Relaxed structures from a DFT study of Ge on Al's site at the threading screw (c-type) dislocation in AlN (P63mc)

They can include metastable forms and reference structures, such as a clean host or a free molecule. Learned potentials proposed many of the starting structures, and made any amorphous part.

The defect in the dipole's cell (Al335GeN336, charge -1), relaxed in r2SCAN:
672
Lattice="17.0646 -18.8737 2.4891 20.2065 18.8737 -2.4891 0 0 9.9566" pbc="T T T"
N 26.645 11.682 -1.412
N 17.375 11.677 -1.31
N 15.837 14.34 -1.272
N 20.462 11.69 -1.19
N 23.556 11.691 -1.226
N 18.913 14.404 -1.068
Al 14.228 9.901 -1.019
N 22.012 14.401 -1.027
Al 26.67 9.876 -0.873
Al 15.8 7.229 -0.823
Al 25.117 7.183 -0.76
Al 17.352 9.887 -0.755
Al 15.792 12.552 -0.798
N 20.454 17.104 -0.758
Al 23.563 9.883 -0.688
Al 25.12 12.575 -0.665
Al 17.347 4.507 -0.562
Al 18.902 7.19 -0.648
Al 22.011 7.184 -0.629
Al 20.456 9.885 -0.647
Al 18.901 12.584 -0.601
Al 22.011 12.581 -0.558
Al 20.455 4.495 -0.48
Al 23.576 4.481 -0.549
Al 17.338 15.27 -0.463
Al 20.454 15.274 -0.357
N 34.367 1.811 -0.206
N 4.913 4.508 -0.097
Al 1.8 0.884 0.116
Al 4.898 0.884 0.107
N 7.979 4.62 0.102
Al 14.112 -0.919 0.197
Al 26.548 -0.936 0.18
Al 35.955 0.882 0.174
N 31.173 1.82 0.198
N 9.334 2.08 0.18
N 32.843 4.522 0.234
Al 7.941 0.93 0.26
Al 32.791 0.878 0.347
N 9.597 7.215 0.402
Al 15.764 -3.577 0.491
Al 25.065 -3.594 0.483
Al 6.453 3.6 0.49
N 11.156 9.91 0.541
N 11.066 -4.5 0.606
Al 29.621 -1.504 0.576
N 11.157 4.512 0.59
N 29.755 -4.506 0.661
Al 11.064 1.505 0.676
N 29.707 4.515 0.668
Al 12.663 -3.525 0.827
Al 7.979 6.356 0.81
N 12.708 7.215 0.76
Al 26.594 -6.348 0.869
Al 28.048 -3.769 0.864
Al 31.314 3.568 0.939
Al 9.448 3.778 0.888
N 28.183 7.196 0.871
N 14.256 9.917 0.884
N 12.871 1.969 1.038
N 26.632 9.878 1.026
N 7.98 -4.486 1.066
N 31.433 -1.919 1.075
N 28.141 1.797 1.133
N 26.599 4.504 1.08
N 14.279 4.561 1.095
N 15.815 7.219 1.078
N 25.077 7.191 1.137
N 17.362 9.905 1.143
N 15.809 12.619 1.094
Al 11.13 -6.286 1.184
N 9.563 -1.736 1.235
Al 11.118 6.314 1.167
N 23.542 9.895 1.212
N 25.094 12.595 1.237
Al 9.571 -8.993 1.322
Al 29.734 -6.277 1.27
N 17.343 4.478 1.338
Al 29.775 6.284 1.282
N 18.9 7.184 1.251
N 21.994 7.182 1.273
Al 12.673 9.013 1.318
N 20.453 9.893 1.254
N 18.912 12.607 1.297
N 22.002 12.6 1.341
N 4.905 -4.477 1.361
N 20.44 4.473 1.421
N 23.538 4.471 1.354
N 17.37 15.32 1.427
Al 9.565 -3.619 1.521
N 6.432 -1.775 1.542
N 25.074 1.762 1.517
Al 28.189 3.629 1.518
Al 28.22 8.977 1.466
Al 14.222 11.714 1.483
N 20.459 15.302 1.541
Al 8.017 -6.303 1.558
N 15.766 1.753 1.574
Al 12.703 3.689 1.559
Al 26.656 6.295 1.621
Al 14.235 6.353 1.575
Al 15.784 9.018 1.626
Al 31.322 -3.614 1.654
N 3.354 -1.771 1.691
N 34.384 -1.754 1.704
N 18.876 1.771 1.657
N 21.984 1.768 1.652
Al 25.105 8.979 1.715
Al 26.654 11.648 1.672
Al 17.333 6.302 1.811
Al 23.556 6.285 1.844
Al 18.893 8.991 1.804
Al 22.003 8.984 1.835
Al 17.339 11.699 1.764
Al 15.758 14.43 1.767
Al 6.47 -3.611 1.929
Al 29.514 0.923 1.913
Al 15.771 3.612 1.911
Al 25.112 3.597 1.919
Al 20.446 6.29 1.904
Al 20.449 11.684 1.885
Al 23.557 11.679 1.852
N 17.293 -0.927 1.982
N 20.407 -0.923 1.96
N 23.497 -0.933 1.973
N 1.799 0.924 2.016
N 4.902 0.931 2.012
Al 18.89 14.383 2.012
Al 3.36 -3.602 2.095
N 14.089 -0.972 2.116
N 26.505 -0.964 2.066
N 7.948 0.944 2.126
N 35.951 0.93 2.069
Al 18.884 3.603 2.064
Al 21.998 3.597 2.066
Al 22.007 14.376 2.05
N 18.863 -3.61 2.249
Al 7.881 -0.883 2.237
N 29.37 -0.822 2.204
Al 10.667 -0.708 2.212
Al 26.598 0.9 2.156
Al 14.135 0.951 2.185
N 18.867 -14.376 2.35
N 21.973 -3.614 2.256
Al 17.314 0.914 2.327
Al 20.431 0.912 2.348
Al 23.54 0.909 2.317
N 32.773 0.939 2.255
Al 20.452 17.071 2.309
N 20.423 -6.296 2.431
N 15.747 -3.615 2.386
N 25.081 -3.627 2.391
Al 32.712 -0.982 2.351
Al 1.799 -0.91 2.404
Al 4.894 -0.911 2.354
Al 35.946 -0.91 2.417
N 10.976 1.008 2.441
N 6.473 3.624 2.396
N 15.746 -14.375 2.452
N 17.314 -11.687 2.527
N 20.424 -11.679 2.492
N 18.87 -8.99 2.522
N 21.977 -8.979 2.55
N 17.315 -6.298 2.49
N 23.538 -6.306 2.519
N 23.521 -11.644 2.607
N 15.766 -8.998 2.639
N 14.204 -11.671 2.707
N 25.098 -8.99 2.728
N 14.206 -6.336 2.694
N 12.635 -3.678 2.732
N 28.173 -3.647 2.726
Al 15.736 -1.765 2.723
Al 18.86 -1.779 2.652
Al 21.958 -1.781 2.655
Al 3.35 1.782 2.694
N 9.552 3.703 2.747
N 8.024 6.332 2.71
N 26.649 -6.309 2.768
Al 25.01 -1.792 2.761
Al 6.434 1.788 2.787
Al 34.388 1.755 2.84
N 31.317 3.724 2.821
Al 17.315 -15.296 2.902
Al 20.419 -15.295 2.872
N 12.643 -8.989 2.893
Al 20.42 -4.478 2.9
Al 18.873 -12.598 3.046
N 11.08 -11.674 3.005
Al 17.323 -4.477 2.962
Al 23.519 -4.486 2.974
Ge 28.09 -1.772 2.987
Al 4.905 4.487 2.978
Al 14.206 -15.299 3.079
Al 21.969 -12.585 3.087
Al 20.423 -9.887 3.11
Al 18.877 -7.184 3.068
Al 21.971 -7.177 3.089
N 11.084 -6.301 3.085
Al 9.492 1.858 3.054
N 11.158 6.286 3.068
Al 15.771 -12.598 3.153
Al 17.33 -9.899 3.152
Al 23.513 -9.865 3.221
N 9.533 -8.988 3.221
Al 15.788 -7.204 3.196
N 29.779 -6.232 3.175
Al 14.239 -4.536 3.177
Al 26.594 -4.497 3.248
Al 7.975 4.529 3.233
N 29.736 6.302 3.181
N 12.71 8.982 3.218
Al 14.229 -9.89 3.335
Al 25.071 -7.188 3.263
Al 12.722 -1.956 3.318
Al 32.901 4.545 3.295
Al 12.673 -12.582 3.399
N 9.424 -3.723 3.39
Al 31.397 1.984 3.391
N 28.069 3.734 3.4
N 28.191 8.989 3.366
N 14.266 11.686 3.38
Al 26.636 -9.864 3.471
Al 12.678 -7.202 3.483
N 7.957 -6.329 3.459
N 12.67 3.532 3.456
N 14.249 6.28 3.47
N 26.606 6.327 3.523
Al 9.565 7.202 3.472
N 15.808 8.984 3.524
Al 11.121 -9.897 3.63
Al 28.193 -7.159 3.576
N 31.332 -3.427 3.566
N 29.658 1.437 3.625
N 25.082 8.992 3.616
Al 11.125 9.903 3.618
N 26.638 11.669 3.572
Al 11.1 -4.515 3.672
Al 11.074 4.506 3.688
Al 29.753 4.49 3.741
N 17.347 6.273 3.71
N 23.534 6.274 3.747
N 18.91 8.973 3.703
N 22 8.98 3.736
N 17.382 11.671 3.658
N 15.876 14.358 3.651
Al 9.566 -7.212 3.843
Al 29.766 -4.424 3.77
N 6.431 -3.575 3.839
N 10.961 -1.367 3.806
N 15.785 3.568 3.802
N 25.068 3.571 3.828
N 20.445 6.272 3.804
Al 12.663 7.202 3.849
N 20.465 11.687 3.787
N 23.554 11.696 3.752
Al 28.216 7.192 3.942
N 18.931 14.391 3.914
N 3.345 -3.573 3.995
N 26.566 0.861 4.015
N 18.883 3.575 3.962
N 21.98 3.571 3.966
Al 14.226 9.897 3.963
N 22.022 14.4 3.951
N 7.904 -0.865 4.083
N 14.126 0.871 4.099
Al 14.199 4.496 4.149
Al 26.663 9.87 4.109
Al 7.969 -4.596 4.182
Al 9.287 -2.055 4.213
N 17.307 0.88 4.22
N 20.423 0.881 4.247
N 23.519 0.875 4.217
Al 28.008 2.02 4.157
Al 26.617 4.57 4.205
Al 15.777 7.198 4.155
Al 25.094 7.207 4.223
Al 17.346 9.879 4.218
Al 15.809 12.563 4.152
N 20.502 17.104 4.211
N 1.803 -0.877 4.301
N 4.885 -0.876 4.253
N 35.973 -0.866 4.306
N 32.83 -0.825 4.287
Al 12.464 1.773 4.258
Al 18.889 7.186 4.327
Al 20.451 9.882 4.331
Al 23.556 9.89 4.291
Al 25.121 12.578 4.313
Al 4.904 -4.505 4.439
Al 17.316 4.497 4.414
Al 23.547 4.492 4.434
Al 21.999 7.187 4.351
Al 18.905 12.575 4.377
Al 22.012 12.582 4.42
Al 20.437 4.494 4.498
Al 17.367 15.267 4.504
N 15.801 -1.821 4.618
N 18.883 -1.81 4.551
N 21.984 -1.812 4.555
N 3.38 1.81 4.595
Al 15.709 1.808 4.595
Al 25.097 1.796 4.63
Al 20.47 15.273 4.615
Al 6.434 -1.809 4.679
N 25.089 -1.814 4.655
Al 34.388 -1.79 4.726
N 6.517 1.81 4.688
Al 18.865 1.809 4.726
Al 21.986 1.806 4.732
N 34.448 1.832 4.74
N 17.314 -15.263 4.801
N 20.426 -15.262 4.772
N 20.433 -4.5 4.8
N 28.167 -1.897 4.806
Al 3.351 -1.808 4.774
Al 31.179 -1.497 4.806
N 18.876 -12.579 4.946
N 17.327 -4.506 4.861
N 23.552 -4.506 4.876
N 9.696 1.86 4.911
N 4.937 4.499 4.881
N 14.197 -15.263 4.975
N 21.985 -12.57 4.988
N 20.433 -9.884 5.011
N 18.88 -7.195 4.969
N 21.99 -7.188 4.99
Al 20.435 -0.881 5.04
N 15.762 -12.577 5.053
N 17.327 -9.897 5.052
N 23.54 -9.874 5.12
N 15.786 -7.226 5.095
N 14.264 -4.613 5.073
N 26.671 -4.53 5.133
Al 17.344 -0.879 5.055
Al 23.534 -0.877 5.065
Al 26.682 -0.904 5.138
Al 1.819 0.885 5.094
Al 4.934 0.881 5.095
N 8.055 4.518 5.123
Al 17.306 -17.095 5.211
N 14.212 -9.874 5.234
N 25.105 -7.203 5.16
N 12.913 -2.074 5.15
Al 14.305 -0.923 5.224
Al 8.127 0.924 5.19
Al 35.991 0.885 5.152
N 31.521 2.052 5.226
N 32.892 4.598 5.196
N 12.661 -12.529 5.291
Al 18.885 -3.576 5.328
Al 21.987 -3.578 5.333
Al 18.871 -14.397 5.428
N 26.669 -9.881 5.369
N 12.649 -7.204 5.385
Al 32.932 0.936 5.352
N 9.608 7.197 5.37
Al 15.768 -14.4 5.529
N 11.091 -9.885 5.53
N 28.239 -7.19 5.472
Al 20.431 -6.276 5.509
Al 15.79 -3.593 5.452
Al 25.09 -3.579 5.477
Al 6.477 3.582 5.484
N 11.153 9.882 5.517
Al 17.33 -11.699 5.605
Al 20.424 -11.688 5.57
Al 18.881 -8.986 5.599
Al 21.974 -8.975 5.631
Al 17.338 -6.285 5.565
Al 23.533 -6.278 5.601
N 11.089 -4.503 5.571
Al 29.861 1.149 5.572
N 11.177 4.506 5.581
N 29.732 4.512 5.645
Al 23.512 -11.667 5.695
Al 15.795 -9.002 5.719
N 9.538 -7.2 5.743
N 29.832 -4.47 5.659
Al 11.186 -1.495 5.654
N 12.704 7.195 5.746
Al 14.238 -11.672 5.783
Al 25.079 -8.983 5.806
Al 14.267 -6.348 5.787
Al 26.635 -6.293 5.842
Al 28.178 -3.542 5.811
Al 9.579 3.533 5.808
Al 8.017 6.298 5.781
N 28.184 7.206 5.842
Al 12.798 -3.77 5.861
N 14.261 9.884 5.861
Al 12.677 -8.997 5.971
N 9.378 -1.959 6.025
N 28.077 1.866 5.977
Al 31.399 3.709 5.973
N 14.268 4.491 6.032
N 26.644 9.899 6.008
Al 11.121 -11.684 6.088
Al 11.129 -6.304 6.15
N 7.969 -4.551 6.086
N 26.629 4.515 6.106
N 15.811 7.191 6.051
N 25.085 7.198 6.122
N 17.375 9.868 6.117
N 15.859 12.523 6.053
N 12.684 1.745 6.197
Al 11.114 6.291 6.158
Al 29.773 6.293 6.244
N 18.907 7.174 6.229
N 20.46 9.887 6.233
N 23.548 9.899 6.192
N 25.107 12.606 6.213
Al 9.573 -8.997 6.298
Al 29.739 -6.26 6.253
N 4.908 -4.471 6.339
N 17.345 4.478 6.317
N 23.55 4.463 6.334
N 22 7.178 6.252
Al 12.673 8.994 6.296
N 18.924 12.589 6.279
N 22.013 12.6 6.32
N 20.449 4.469 6.4
Al 28.226 8.987 6.444
Al 14.236 11.678 6.448
N 17.384 15.288 6.415
Al 9.546 -3.679 6.545
N 25.129 1.727 6.533
N 15.815 1.779 6.499
Al 12.681 3.626 6.488
Al 28.228 3.596 6.538
Al 14.23 6.306 6.529
N 20.477 15.3 6.515
Al 8.012 -6.343 6.561
N 31.612 -1.831 6.609
N 34.545 -1.775 6.621
N 6.486 -1.746 6.575
N 18.896 1.772 6.628
N 22.005 1.763 6.634
Al 26.667 6.307 6.615
Al 15.787 8.993 6.599
Al 26.678 11.68 6.649
Al 31.384 -3.661 6.658
N 3.382 -1.767 6.675
Al 25.114 8.989 6.696
Al 17.368 11.647 6.745
Al 17.337 6.297 6.789
Al 23.564 6.281 6.824
Al 18.905 8.975 6.783
Al 22.011 8.982 6.813
Al 23.57 11.684 6.83
Al 15.852 14.262 6.786
Al 6.479 -3.605 6.908
N 20.441 -0.924 6.94
Al 15.779 3.614 6.888
Al 25.131 3.581 6.896
Al 20.453 6.286 6.883
Al 20.463 11.677 6.865
N 17.341 -0.927 6.96
N 23.557 -0.937 6.959
N 1.824 0.926 6.996
N 4.947 0.933 6.991
Al 18.892 3.602 7.039
Al 22.009 3.593 7.047
Al 18.917 14.37 6.987
Al 22.023 14.375 7.028
N 17.33 -17.06 7.112
Al 3.37 -3.6 7.077
N 26.764 -1.018 7.053
N 14.3 -0.935 7.088
Al 26.766 0.903 7.134
N 35.985 0.931 7.059
N 8.154 0.979 7.111
N 18.88 -3.61 7.229
N 21.99 -3.617 7.232
Al 8.117 -0.944 7.18
Al 30.321 -0.589 7.194
Al 11.57 0.73 7.177
Al 14.362 0.892 7.197
N 32.898 0.941 7.227
N 18.88 -14.376 7.328
Al 4.939 -0.908 7.336
Al 17.354 0.915 7.301
Al 20.452 0.911 7.327
Al 23.575 0.904 7.301
Al 20.485 17.063 7.3
N 15.766 -14.363 7.429
N 20.431 -6.299 7.409
N 15.771 -3.618 7.358
N 25.104 -3.633 7.371
N 11.278 -0.986 7.409
Al 1.834 -0.908 7.384
Al 33.096 -0.892 7.357
Al 36.034 -0.911 7.405
N 6.494 3.62 7.38
N 17.324 -11.683 7.505
N 20.434 -11.684 7.471
N 18.877 -8.991 7.5
N 21.985 -8.989 7.53
N 17.324 -6.3 7.466
N 23.543 -6.307 7.5
N 23.543 -11.678 7.591
N 15.774 -8.99 7.619
Al 18.891 -1.78 7.634
Al 21.995 -1.783 7.632
N 14.221 -11.646 7.683
N 25.099 -9.006 7.703
N 14.222 -6.322 7.688
N 26.651 -6.346 7.731
N 12.693 -3.692 7.72
N 28.217 -3.706 7.706
Al 15.81 -1.782 7.744
Al 25.122 -1.779 7.695
N 29.773 1.086 7.734
Al 3.377 1.783 7.669
Al 6.505 1.77 7.722
N 9.608 3.685 7.714
N 8.035 6.34 7.673
Al 20.434 -15.296 7.849
Al 34.428 1.787 7.85
Al 17.327 -15.294 7.879
N 12.646 -8.979 7.871
Al 17.337 -4.483 7.937
Al 20.433 -4.479 7.878
N 31.332 3.689 7.857
Al 14.225 -15.279 8.043
Al 18.88 -12.598 8.024
N 11.088 -11.66 7.99
Al 18.883 -7.186 8.047
Al 23.533 -4.482 7.956
Al 12.753 -1.846 8.021
Al 4.916 4.479 7.96
Al 15.779 -12.589 8.129
Al 21.979 -12.595 8.068
Al 17.335 -9.896 8.132
Al 20.428 -9.891 8.089
Al 21.977 -7.182 8.067
N 11.088 -6.275 8.051
N 11.161 6.306 8.059
N 29.737 6.294 8.146
Al 23.522 -9.888 8.197
N 9.537 -8.969 8.2
Al 15.798 -7.198 8.184
Al 25.072 -7.203 8.235
N 29.775 -6.313 8.151
Al 14.269 -4.52 8.204
Al 26.618 -4.535 8.182
Al 28.173 -1.955 8.23
Al 31.305 1.863 8.239
Al 8.003 4.541 8.162
N 12.711 8.991 8.196
Al 14.237 -9.874 8.316
Al 9.518 1.963 8.303
Al 32.912 4.522 8.301
N 28.194 8.982 8.344
Al 12.698 -12.541 8.383
Al 26.633 -9.886 8.446
N 9.576 -3.52 8.443
N 28.197 3.545 8.44
N 12.821 3.73 8.358
N 14.289 6.335 8.43
N 14.262 11.684 8.352
Al 12.681 -7.191 8.456
N 7.998 -6.271 8.456
N 31.448 -3.812 8.511
N 26.643 6.277 8.509
Al 9.566 7.204 8.456
N 15.818 9.002 8.501
Al 11.123 -9.883 8.611
Al 28.182 -7.195 8.555
Al 11.144 4.519 8.647
N 25.095 8.98 8.594
Al 11.121 9.894 8.598
Al 11.172 -4.496 8.669
Al 29.759 -4.523 8.725
N 29.908 -1.413 8.727
Al 29.785 4.501 8.731
N 17.36 6.282 8.692
N 23.548 6.265 8.723
N 18.914 8.977 8.685
N 22.005 8.978 8.714
Al 9.583 -7.191 8.834
N 6.462 -3.561 8.799
N 11.281 1.38 8.779
N 25.096 3.549 8.789
N 15.816 3.581 8.798
N 20.455 6.272 8.783
Al 12.679 7.215 8.816
N 18.905 3.575 8.939
N 21.999 3.569 8.945
Al 28.226 7.185 8.928
N 3.365 -3.572 8.975
N 26.718 0.823 9.043
N 14.339 0.874 9.045
Al 8.05 -4.488 9.14
N 8.123 -0.862 9.095
Al 28.428 1.736 9.125
Al 14.279 4.601 9.148
Al 31.588 -2.061 9.187
N 4.942 -0.874 9.229
N 33.006 -0.862 9.195
N 17.362 0.881 9.201
N 20.45 0.881 9.226
N 23.56 0.872 9.195
Al 12.958 2.062 9.182
Al 26.683 4.479 9.15
Al 9.785 -1.767 9.256
N 1.829 -0.879 9.283
N 36.013 -0.882 9.306
Al 4.935 -4.494 9.415
N 18.855 -1.808 9.534
N 21.959 -1.816 9.529
Al 6.541 -1.802 9.595
N 15.721 -1.806 9.646
N 25.03 -1.838 9.586
N 3.353 1.812 9.569
N 6.441 1.827 9.618
Al 15.814 1.814 9.634
Al 25.177 1.785 9.569
N 20.439 -15.261 9.749
Al 3.389 -1.807 9.746
Al 18.902 1.811 9.712
Al 22.017 1.804 9.707
N 17.325 -15.259 9.78
N 17.3 -4.498 9.84
N 20.417 -4.5 9.779
Al 34.457 -1.815 9.765
N 14.213 -15.252 9.947
N 18.877 -12.576 9.924
N 18.868 -7.191 9.948
N 23.525 -4.514 9.855
N 12.54 -1.853 9.879
N 15.764 -12.57 10.03
N 21.988 -12.576 9.968
N 17.319 -9.887 10.031
N 20.428 -9.885 9.989
N 21.977 -7.193 9.967
N 27.901 -2.117 10.046
Al 17.306 -0.877 10.044
Al 20.417 -0.882 10.017
Al 23.506 -0.884 10.025
N 23.532 -9.883 10.094
N 15.76 -7.196 10.08
N 25.077 -7.236 10.135
N 26.579 -4.635 10.077
N 14.184 -4.513 10.095
Al 17.33 -17.088 10.192
N 14.206 -9.872 10.215
N 12.662 -12.545 10.281
N 26.663 -9.886 10.349
Al 18.868 -3.575 10.306
Al 21.969 -3.579 10.311
Al 18.879 -14.394 10.406
N 12.634 -7.194 10.354
Al 15.777 -14.391 10.506
Al 20.425 -11.689 10.548
N 11.09 -9.883 10.509
N 28.219 -7.207 10.46
Al 17.325 -6.277 10.547
Al 20.422 -6.276 10.487
Al 17.329 -11.692 10.583
Al 18.876 -8.983 10.578
Al 21.969 -8.977 10.606
Al 23.52 -6.286 10.574
Al 23.515 -11.673 10.665
Al 15.783 -8.986 10.698
N 9.541 -7.192 10.73
Al 14.237 -11.673 10.766
Al 25.066 -9.001 10.784
Al 14.225 -6.293 10.759
Al 12.674 -8.986 10.949
Al 11.121 -11.685 11.062
N 17.304 -17.063 12.092
